Simulation summary

[r²SCAN+rVV10] rhombohedral KAsS2 [R-3m, rhombohedral]: mh* (harmonic average over directions) = 1.142 mₑ
[mBJ] ceria (CeO2) [Fm-3m], +0.75% biaxial strain in the (001) plane (remark: doubtful): mh* (harmonic average over directions) = 1.649 mₑ
[RPBE+D3+SOC] rock-salt magnesium selenide [Fm-3m, cubic], +1.5% [110] uniaxial strain: mh* (harmonic average over directions) = 0.350 mₑ, E_strain = 1.504 meV per atom, stress along the uniaxial loading direction (positive for tension) = 1.571 GPa
[DFT-r2SCAN] rock-salt calcium selenide [Fm-3m, cubic]: mh* (harmonic average over directions) = 0.432 mₑ
[DFT-PBE] AlBP2 [P3m1]: mh* (harmonic average over directions) = 0.410 mₑ
[TASK] BeTe [F-43m], -1% uniaxial strain along [111]: mh* (harmonic average over directions) = 0.284 mₑ
[DFT-r2SCAN] SnSi5 [I-4m2]: mh* (harmonic average over directions) = 0.191 mₑ
[WC] trigonal HgZn2S3 [P3m1, trigonal]: mh* (harmonic average over directions) = 0.270 mₑ